Calculated properties

[ωB97M-V//PBE0-D3(BJ)] gas-phase reaction ZrBr(OMe)3 → Zr(OMe)3 + Br (remark: not checked against measurements): bond dissociation enthalpy (BDE) at 298 K = 429.8 kJ/mol, reaction free energy at 298 K and 1 bar = 385 kJ/mol, reaction free energy at 500 K and 1 bar = 353 kJ/mol, reaction free energy at 700 K and 1 bar = 320 kJ/mol
[CCSD(T)//PBE0-D3(BJ)] gas-phase reaction WCl4(NMe2)2 → WCl4(NMe2) + NMe2 (remark: not checked against measurements): bond dissociation enthalpy (BDE) at 298 K = 233.2 kJ/mol
[PBE0-D3(BJ)] gas-phase reaction SiMe3(OAc) → SiMe3 + OAc (remark: not checked against measurements): bond dissociation enthalpy (BDE) at 298 K = 482.8 kJ/mol, molar reaction entropy Δ_rS_m at 298 K and 1 bar = 187 J/(mol K)
[CCSD(T)//PBE0-D3(BJ)] gas-phase reaction ReO3H → ReO3 + H (remark: not checked against measurements): bond dissociation enthalpy (BDE) at 298 K = 339.2 kJ/mol